Calculated properties

VNbO<sub>5</sub>(001) slab (#85) | HSE06, as a correction to r2SCAN+rVV10 | ionisation energy by HSE06 9.83 eV | electron affinity by HSE06 at the most stable face 6.52 eV
Al<sub>2</sub>AgNaF<sub>8</sub> (#38) | an optimally tuned hybrid with spin-orbit coupling | computed band gap 8.41 eV
Ni<sub>5</sub>Ge (#67) | r²SCAN | volume 10.9 Å³/atom
TiGe2O6 (C2), neutral O vacancy, O-rich | HSE | defect formation energy 3.24 eV
Ca5Ge2Po2 (I41/acd) | r²SCAN | computed band gap 1.21 eV
Ru3OsSi4 (Im-3m) | r²SCAN | net moment 0.00 μB/atom
Al<sub>7</sub>ZnRu<sub>5</sub> (#2) | r²SCAN | bulk modulus 188 GPa
Sc2Ti3B2C4 (P63/mmc) | r²SCAN | shear modulus 158 GPa | Young's modulus 379 GPa